* SnGeO$_2$ [Imma]: rev-vdW-DF2 relative energy vs. P4/nmm ordering -6.475 meV/atom